Simulation summary

hexagonal CuMg$_{2}$Ca$_{2}$P$_{3}$ [P6$_{3}$/mmc, #194] | r2SCAN+rVV10 | total magnetic moment per atom: 0.00 μ_B/atom
monoclinic Hf$_{3}$Ca$_{2}$O$_{8}$ [C2/m, #12] | r2SCAN0 | low-frequency dielectric constant: 13.1
orthorhombic TiRb$_{2}$TeS$_{2}$ [Cmcm, #63], (1 1 1) surface plane | r2SCAN+rVV10 | ionization energy: 4.40 eV
monoclinic V$_{2}$FeO$_{6}$ [C2/c, #15] | r2SCAN+U | phonon mean free path at 50% cumulative lattice thermal conductivity at room temperature (BTE, r2SCAN+U): 4.2 nm | 4-phonon to total scattering rate ratio τ$_{4ph}$⁻¹/τ$_{tot}$⁻¹ for heat-carrying modes (phonon BTE, r2SCAN+U, 300 K): 22.0 %
K4SnO4 [P-1], (31-2) surface | r²SCAN | surface formation energy: 0.43 J/m²
chalcopyrite MgSiAs2 [I-42d] | r2SCAN+rVV10 | a-axis lattice thermal conductivity at room temperature (r2SCAN, phonon BTE): 19.75 W/(m K) | r2SCAN lattice thermal conductivity κ$_{L}$ in the b direction at room temperature from the phonon Boltzmann equation: 19.75 W/(m K) | c-axis lattice thermal conductivity at room temperature from the Boltzmann transport equation with r2SCAN: 19.78 W/(m K) | Λ$_{50}$ at room temperature (phonon BTE, r2SCAN): 217.0 nm | lattice contribution to the thermal conductivity at room temperature (directional average, single isotope per element, r2SCAN + BTE): 19.98 W/(m K) | four-phonon scattering fraction for heat-carrying modes at room temperature from the Boltzmann transport equation with r2SCAN: 10.4 %
monoclinic Zn$_{2}$Si$_{2}$BiAs$_{3}$ [C2, #5] | HSE06 | total magnetic moment per atom: 0.00 μ_B/atom
orthorhombic Au$_{3}$Rb$_{2}$ [Immm, #71] | r2SCAN+rVV10 | frequency of the lowest-lying optic mode at the zone centre: 51 1/cm | ω$_{max}$(Γ) without LO-TO splitting: 151 1/cm
orthorhombic Lu$_{2}$BaO$_{4}$ [Pnma, #62] | Boltzmann equation in the hybrid HSE06 | wave-like tunneling fraction of κ$_{L}$ at room temperature from the Boltzmann transport equation with HSE06: 6.30 % | max-to-min anisotropy ratio of the phonon thermal conductivity at room temperature from HSE06 BTE calculations: 2.41 | κ$_{L}$ along the lowest-κ$_{L}$ direction (HSE06, 300 K): 4.21 W/(m K) | phonon ⟨Γ/ω⟩ at room temperature (HSE06, BTE): 2.20 % | mean phonon thermal conductivity at room temperature from Boltzmann transport with the HSE06 hybrid functional: 6.37 W/(m K)
triclinic RbSbBrF$_{3}$ [P-1, #2] | r2SCAN+rVV10 | total magnetic moment per atom: 0.00 μ_B/atom
Zn3Te2Se [Cc] | r2SCAN+rVV10 | r2SCAN Boltzmann-transport lattice thermal conductivity κ$_{l}$ along the best-conducting direction at room temperature: 11.40 W/(m K)
orthorhombic Sn$_{2}$IrCa [Cmcm, #63] | r²SCAN | E$_{form}$: -0.63 eV/atom
rhombohedral Au$_{6}$NaCs$_{8}$ [R-3, #148] | r²SCAN | total magnetic moment per atom: 0.00 μ_B/atom
tetragonal InNi$_{2}$Sc$_{2}$ [P4/mbm, #127] | r²SCAN | crystal density: 6.34 g cm⁻³ | energy relative to the most stable decomposition products: 14 meV atom⁻¹ | cohesive energy (E$_{coh}$): 4.48 eV/atom | Fermi-level density of states: 0.52 per eV per atom
tetragonal Ir$_{3}$Si [I4/mcm, #140] | PBEsol | crystal density: 18.48 g cm⁻³ | energy relative to the most stable decomposition products: -2 meV atom⁻¹ | Fermi-level density of states: 0.58 per eV per atom [experimental value: density 18.52 g/cm³ (SeTl type)]
monoclinic ZnHg$_{2}$Te$_{3}$ [Cc, #9] | r²SCAN | volume: 32.9 A^3/atom
hexagonal LiBC [P6$_{3}$/mmc, #194] | r²SCAN | shear modulus G: 140 GPa | modulus of elasticity: 324 GPa
orthorhombic Ta$_{3}$Zr$_{5}$Ba$_{3}$LiO$_{21}$ [Cmc2$_{1}$, #36], (1 0 1) surface plane | r²SCAN | surface formation energy: 1.14 J/m²
tetragonal ordered CuIn$_{0.5}$Al$_{0.5}$S$_{2}$ [I-4, #82] | HSE06 | calculated electronic band gap: 2.11 eV
Cu2HgSnTe4 [I-42m] | r2SCAN+rVV10 | hyperbolic window width ΔE: 0.00 eV | metric chroma (C*): 2 | CIE 1976 lightness (L*): 64.8 | a*: 1 | color coordinate b*: -2 | planar-surface α$_{s}$: 63 %
chalcopyrite MgGeP$_{2}$ | r2SCAN, under hydrostatic pressure | bulk modulus K under hydrostatic loading: 71 GPa
orthorhombic Ni$_{4}$La$_{3}$ [Cmcm, #63] | r2SCAN+rVV10, for the best-conducting or the mean polarisation (remark: above a zero of ε1 at 0.41 eV that is too damped to count) | lowest plasmon energy for the most conductive or the average polarisation: 12.35 eV
La3Pt4Zn4 [Immm] | r²SCAN | volume: 20.4 A^3/atom
murdochite-type Ni6MnO8 [Fm-3m] | r2SCAN+U with independent particles and r2SCAN+U's gap, where absorption reaches 1 per μm (remark: by direct transitions alone, 0.39 eV above the indirect gap) | optical absorption edge taken at α = 1 μm⁻¹: 2.75 eV
tetragonal Zn$_{2}$GeTe$_{4}$ [I-42m, #121] | r2SCAN+rVV10 | total magnetic moment per atom: 0.00 μ_B/atom
AgZnGaS3 [P21], (001) surface | r2SCAN+rVV10 | surface formation energy: 0.56 J/m²
cubic Mo$_{3}$V [Fm-3m, #225] | r2SCAN, from the Fermi surface | average plasma frequency ω$_{p}$: 7.44 eV
rhombohedral VHo$_{3}$O$_{6}$ [R-3, #148] | r²SCAN | E$_{form}$: -3.62 eV/atom
triclinic Na$_{5}$Cu$_{3}$HAs$_{4}$O$_{16}$ [P1, #1] | r2SCAN+U | compression modulus: 67 GPa
ZrTiTe4 [P2/m] | rev-vdW-DF2 | E$_{form}$: -0.79 eV/atom
RbLiO [Pnma] | HSE06 | calculated direct gap E$_{g}$^dir: 3.91 eV
orthorhombic Ba$_{4}$P$_{2}$O [Cmce, #64], (1 3 1) surface plane | r²SCAN | surface formation energy: 0.52 J/m²